First-principles data

- methylated amorphous SiO2 with 2.8 Si-CH3/nm² and 1.4 OH/nm² (model of SiOCH), reaction O-H* + Ru(tmm)(CO)3 → O-Ru(CO)3(tmm·H)* (Ru(tmm)(CO)3 = tricarbonyl(trimethylenemethane)ruthenium) at a full inhibitor layer of (tert-butyl)(dimethylamino)dimethylsilane (bound by SiMe2(tBu)(NMe2) + H* → SiC6H15* + C2H7N; 0.7 per nm²), 1.45 nm² cell, gas at 10 Pa: transition-state theory on HSE06-D3(BJ)//r2SCAN+rVV10 (remark: not checked against measurements; one patch of a glass that a learned potential made; the product can fall back, so it assumes a further step that takes 1 s; the slab may have a lower form; with estimated vibrations) log10(r_net / s⁻¹) per site at 150 °C, competing reactions neglected -18.7, log10(r_net / s⁻¹) per site at 250 °C, competing reactions neglected -17.8, log10(r_net / s⁻¹) per site at 350 °C, competing reactions neglected -17.1
- bare W(110), MoO2Br2 adsorbed, 1.13 nm² cell: transition-state theory on optB88-vdW//r2SCAN+rVV10 (remark: not checked against measurements; a lower, reacted state exists) molecular desorption activation energy from the local Arrhenius slope at 250 °C 4.85 eV, lg(k_des/s⁻¹), molecular desorption, T = 150 °C -39.4, lg(k_des/s⁻¹), molecular desorption, T = 250 °C -28.3, lg(k_des/s⁻¹), molecular desorption, T = 350 °C -20.8, lg(k_des/s⁻¹), molecular desorption, T = 450 °C -15.5
- bare Co(0001), reaction Ru(acac)2(CO)2 → C12H13O6Ru* + H* (by C-H scission; Ru(acac)2(CO)2 = bis(acetylacetonato)dicarbonylruthenium), 1.47 nm² cell, gas at 10 Pa: transition-state theory on optB88-vdW//r2SCAN+rVV10 (remark: r2SCAN+rVV10 missed its lab check on sticking probabilities; a higher saddle may lie on the way; an unconfirmed saddle; crowded by its periodic images; from a constrained structure, not a true saddle; the adsorbed molecule has a nearly broken bond) E_a(from adsorbed state, 250 °C) in the Arrhenius rate law 0.25 eV, log10 of the forward rate constant from the adsorbed state (s⁻¹) at 250 °C 10.6
- bare Ru(0001), tetrakis(dimethylamido)hafnium adsorbed on a full inhibitor layer of CF3C2H4SH (bound by CF3C2H4SH → C3H4SF3* + ½ H2; 5.7 per nm²), less one molecule per cell,, 1.57 nm² cell, gas at 10 Pa: transition-state theory on r2SCAN+rVV10 (remark: not checked against measurements; the reference layer relaxed to a lower form; with estimated vibrations) log10 of the equilibrium fractional coverage by the intact molecule at 250 °C, ignoring reactions -10.6
- clean (100) surface of TiN, reaction [C6H6O3P]* + Ru(tmm)(CO)3 → [C6H6O3P]Ru(tmm)(CO)2* + CO (Ru(tmm)(CO)3 = tricarbonyl(trimethylenemethane)ruthenium) at a full inhibitor layer of phenylphosphonic acid (bound by PhPO3H2 → PC6H6O3* + ½ H2; 4.5 per nm²), less one molecule per cell,, 1.78 nm² cell, gas at 10 Pa: transition-state theory on optB88-vdW//r2SCAN+rVV10 (remark: not checked against measurements; a higher saddle may lie on the way; with estimated vibrations) log10(r_net / s⁻¹) per site at 150 °C, competing reactions neglected -28.2, log10(r_net / s⁻¹) per site at 250 °C, competing reactions neglected -23.3, log10(r_net / s⁻¹) per site at 350 °C, competing reactions neglected -19.9
- a-Si3N4 slab terminated by NH2 (4.3 nm⁻²) and NH (4.3 nm⁻²), reaction [C8H17O3P]H* + HfCp(NMe2)3 → [C8H17O3P]Hf(C5H5)(NMe2)2* + HNMe2 (HfCp(NMe2)3 = (cyclopentadienyl)tris(dimethylamido)hafnium) at a full inhibitor layer of octylphosphonic acid (bound by OctPO3H2 + NH2* → PC8H18O3* + NH3; 4.3 per nm²), 1.16 nm² cell: optB88-vdW//r2SCAN+rVV10 (remark: not checked against measurements; from a constrained structure, not a true saddle; its edge-sharing tetrahedra may be unusually reactive; one patch of a glass that a learned potential made; the slab has a lower form) saddle-point energy relative to the isolated reactants 5.07 eV, activation energy E_a referenced to the adsorbed state 5.96 eV
- 4H-SiC(0001), with one H on each top Si atom, reaction Si-H* + Hf(NEtMe)4 → Si-Hf(NEtMe)3* + HNEtMe (Hf(NEtMe)4 = tetrakis(ethylmethylamido)hafnium), 1.56 nm² cell: HSE06-D3(BJ)//r2SCAN+rVV10 (remark: r2SCAN+rVV10 missed its lab check on barriers; a lower path may exist; on the hexagonally stacked one of this polytype's two terraces; the saddle may be that of another motion) activation energy E_a referenced to the adsorbed state 1.51 eV, saddle-point energy relative to the isolated reactants 0.65 eV
- clean Cu(111), reaction HfCp2Me2 → Hf(C5H5)2Me* + Me* (HfCp2Me2 = bis(cyclopentadienyl)dimethylhafnium) at a full inhibitor layer of 3-hexyne (bound by hexyne → C6H9* + ½ H2; 2.7 per nm²), 1.48 nm² cell, gas at 10 Pa: transition-state theory on optB88-vdW//r2SCAN+rVV10 (remark: not checked against measurements; a product has no bond to the surface, and might desorb; from a constrained structure, not a true saddle; the inhibitors move aside, over an unknown barrier; with estimated vibrations) log10 k_r (reverse reaction, k_r in s⁻¹) at 250 °C 12.2
- non-crystalline HfO2 with 6.7 surface OH groups per square nanometer, reaction Si(nPr)Cl3 → Si(nPr)Cl2* + Cl* (Si(nPr)Cl3 = trichloro(propyl)silane), 1.19 nm² cell, gas at 10 Pa: transition-state theory on ωB97M-V//r2SCAN+rVV10 (remark: r2SCAN+rVV10 missed its lab check on sticking probabilities; a lower path may exist; includes a rearrangement of the surface; one patch of a glass that a learned potential made; other bonds change too; the product can fall back, so it assumes a further step that takes 1 s; with estimated vibrations) log10(r_net / s⁻¹) per site at 150 °C, competing reactions neglected 2.6, log10(r_net / s⁻¹) per site at 250 °C, competing reactions neglected 1.6, log10(r_net / s⁻¹) per site at 350 °C, competing reactions neglected -0.4, log10(r_net / s⁻¹) per site at 450 °C, competing reactions neglected -2.4
- clean Mo(110), reaction MoCl5 → MoCl4* + Cl* at a full inhibitor layer of pinacolborane (bound by HBpin → BC6H12O2* + ½ H2; 2.6 per nm²), less one molecule per cell,, 1.54 nm² cell: optB88-vdW//r2SCAN+rVV10 (remark: not checked against measurements; other bonds change too) E(adsorbed products) − E(separated reactants) -7.29 eV
- native cobalt oxide, modelled as wurtzite CoO(0001) with 5.7 bridging OH/nm², reaction Ru(PhEt)(Et-chd) → C16H21Ru* + H* (by C-H scission, and then H2O leaves to the gas, taking the surface's OH with it; Ru(PhEt)(Et-chd) = (1-ethyl-1,4-cyclohexadiene)(ethylbenzene)ruthenium), 1.40 nm² cell: r2SCAN+rVV10 (remark: this method missed its lab check on barriers; a lower path may exist) saddle-point energy relative to the isolated reactants 0.22 eV
- clean Pt(111), reaction [C5H4N]* + Ru(tmm)(CO)3 → [C5H4N]Ru(tmm)(CO)2* + CO (Ru(tmm)(CO)3 = tricarbonyl(trimethylenemethane)ruthenium) at a full inhibitor layer of pyridine (bound by pyridine → C5H4N* + ½ H2; 4.2 per nm²), 1.67 nm² cell: r2SCAN+rVV10 (remark: not checked against measurements; a structure isn't fully relaxed; other bonds change too; the top may be a constrained point on the way into the layer) saddle-point energy relative to the isolated reactants 2.24 eV
- OH/H-terminated Si0.5Ge0.5(100) (Si-OH and Ge-H on every dimer, alternating from side to side along the row), bis(ethylcyclopentadienyl)ruthenium adsorbed, 1.22 nm² cell: r2SCAN+rVV10 (remark: not checked against measurements; one random arrangement of the alloy) energy of molecular adsorption, with negative values meaning bound -0.99 eV
- Cu2O(100) with 5.6 bridging OH per nm² (a model of copper's native oxide), carrying the product of O-H* + Mo(NtBu)2(NMe2)2 → O-Mo(NtBu)2(NMe2)* + HNMe2, reaction Mo(NtBu)2(NMe2)* + H2 → MoH(NtBu)2* + HNMe2, 1.43 nm² cell: optB88-vdW//r2SCAN+rVV10 (remark: not checked against measurements; a higher saddle may lie on the way; an approximate top, which may be no true saddle) activation energy E_a referenced to the adsorbed state 0.98 eV, saddle-point energy relative to the isolated reactants 0.86 eV
- amorphous Ta2O5 with 4.7 OH per nm², carrying the product of Mo(cht)(CO)3 → Mo(cht)(CO)2* + CO, reaction Mo(cht)(CO)2* + H2 → Mo(cht)(CO)(H2)* + CO, 1.27 nm² cell, gas at 10 Pa: transition-state theory on r2SCAN+rVV10 (remark: not checked against measurements; one patch of a glass that a learned potential made; the ligand could probably leave far faster unaided; the slab has a lower form; with estimated vibrations) log10 of the attempt frequency for reaction from the adsorbed state in s⁻¹ at 250 °C 15.4, log10 of the forward rate constant from the adsorbed state (s⁻¹) at 250 °C -3.0
- disordered RuO2 layer on Ru(0001), with 3.8 OH per nm² (a model of ruthenium's native oxide), isopropoxodimethylaluminium adsorbed, 1.57 nm² cell: rev-vdW-DF2//r2SCAN+rVV10 (remark: not checked against measurements; a lower, reacted state exists; its electronic state is in doubt; one patch of a glass that a learned potential made; the adsorbed molecule has a nearly broken bond; the reference surface relaxed to a lower form) energy of molecular adsorption, with negative values meaning bound -2.70 eV
- Si(100)-(2×1) with two Cl per dimer, one on each dimer atom, reaction Cl* + HfCp(NMe2)3 → NMe2* + Hf(C5H5)Cl(NMe2)2 (HfCp(NMe2)3 = (cyclopentadienyl)tris(dimethylamido)hafnium), 1.18 nm² cell: optB88-vdW//r2SCAN+rVV10 (remark: r2SCAN+rVV10 missed its lab check on barriers; a lower path may exist) saddle-point energy relative to the isolated reactants 0.39 eV
- non-crystalline Al2O3 with 7.2 surface OH groups per square nanometer, reaction butanal → butanal* (bound by its C and its O, with one of the surface's OH pulled off it and onto the C in the product's settled form), 1.11 nm² cell, gas at 10 Pa: transition-state theory on r2SCAN+rVV10 (remark: this method missed its lab check on sticking probabilities; includes a surface proton's move; one patch of a glass that a learned potential made; the product can fall back, so it assumes a further step that takes 1 s; the slab has a lower form) log10(r_net / s⁻¹) per site at 150 °C, competing reactions neglected -5.6, log10(r_net / s⁻¹) per site at 250 °C, competing reactions neglected -6.3, log10(r_net / s⁻¹) per site at 350 °C, competing reactions neglected -7.7, log10(r_net / s⁻¹) per site at 450 °C, competing reactions neglected -8.7